Computed values

At the r²SCAN+rVV10 level, Na2Zn11S12 (P42/nmc) shows a density of 3.96 g/cm³, an energy above competing phases of 14 meV/atom and a cohesive energy of 3.31 eV/atom. At the r²SCAN level, HfPr2S5 (Pnma) shows a shear modulus of 43 GPa and a Young's modulus of 110 GPa.